- interstitial H near the interface of GeO2 on Ge(111), 2.9 Å into the Ge from interface 1, bonded to 1 Ge at charge +1, bonded to 1 Ge at charge -1: HISS (remark: one site in one model; its depth differs with its charge; the same calculation in HSE06 missed its lab check) energy of the +1/0 charge transition level above the valence-band maximum of germanium 0.38 eV
- interstitial H in the HfO2/Ge(001) interface region, 2.3 Å into the Ge from interface 2, the lower (001) face of Ge against HfO2, bonded to 2 Ge at charge +1, bonded to 1 Ge at charge -1: r2SCAN meta-GGA (remark: one site in one model; a metastable level in HSE06; the same calculation in HSE06 missed its lab check) energy of the +1/0 charge transition level above the valence-band maximum of germanium 0.20 eV